DFT results

crystal & space group & system & method & remark & change in the rigid work of separation per Mo atom (from the pure crystal's) [eV] & peak traction (in rigid separation, estimated at r2SCAN's peak opening) [GPa] & relative change in the peak traction (from the pure crystal's, estimated at r2SCAN's peak opening) [%] \\
\hline
titanium nitride & Fm-3m & (100) cleavage with Mo replacing Ti atoms at the fracture plane, 2.79 Mo per nm² or 1 per 4 primitive cells of the plane, neutral cell, cut between atomic planes 2.12 Å apart, with Ti and N outermost on both sides & r2SCAN+rVV10 on r2SCAN geometries & not checked against measurements & 0.16 & 35.2 & 3.5 \\